Calculated properties

ScGe2SbSe5 (space group P3m1), two-dimensional crystal, 2 layers; rev-vdW-DF2 (remark: doubtful); workfunction: 6.38 eV
Ni3Sn(100) surface (space group Pmmn), 6.3 Å film; r²SCAN; surface energy γ: 1.59 J/m²
CdZnSnO4 (space group Pmma), Ga substituting for Sn, 1 in 4; PET-OMat-S (machine-learned potential); substitution energy: 1.25 eV
TiZr3SSe7 (space group P3m1), neutral vacant zirconium site (site 2 of 3), 36-atom cell, from the pure elements; r²SCAN (remark: doubtful: it includes the strain energy of another functional's geometry); defect formation energy: 8.04 eV